Simulation summary

| Formula | Space group | Method | Remark | Result |
|---|---|---|---|---|
| Cd2Sc2O5 | R3m, no. 160 | SCAN+rVV10 | - | m_h* (harmonic average over directions) 0.928 m_e |
| potassium metagallate | I-42d, no. 122 | r2SCAN | - | m_h* (harmonic average over directions) 2.118 m_e |
| MgCdZn2O4 | P-42m, no. 111 | HLE17 | - | m_h* (harmonic average over directions) 0.967 m_e |
| Cs2Al2SeS3 | Pm, no. 6 | r2SCAN | doubtful | m_h* (harmonic average over directions) 3.168 m_e |
| Cs2CdZn2O4 | C2/m, no. 12 | mTASK | doubtful | m_h* (harmonic average over directions) 2.091 m_e |
| Ag2HgSiS4 | I-42m, no. 121 | LDA | doubtful: the gap is so narrow that the bands may be inverted | m_h* (harmonic average over directions) 1.062 m_e |
| Al3InP2AsSb | P1, no. 1 | r2SCAN | - | m_h* (harmonic average over directions) 0.262 m_e; Γ-point frequency of the computational cell's topmost phonon branch 423.5 cm⁻¹; energy of mixing ΔE_mix (reference states: In4P2AsSb and Al4P2AsSb, both in space group I-4) 3.287 meV/atom |
| In3GaSe2S2 | Cm | LDA | - | m_h* (harmonic average over directions) 0.311 m_e; VRH shear modulus G 20.32 GPa; Young's modulus (Voigt–Reuss–Hill average) 51.43 GPa; Voigt-Reuss-Hill Poisson ratio ν_VRH 0.265 |
| LaAsO3 | R3m, no. 160 | HSE06 | doubtful | m_h* (harmonic average over directions) 7.798 m_e |
| Pb5S4Te | I-4m2, no. 119 | PBEsol | - | m_h* (harmonic average over directions) 0.587 m_e |
| Y2In2AlN5 | R-3m | r²SCAN+rVV10 | - | m_h* (harmonic average over directions) 0.631 m_e |
| Hf3Se5Te | R3, no. 146 | r²SCAN+D3(BJ) | - | m_h* (harmonic average over directions) 0.258 m_e |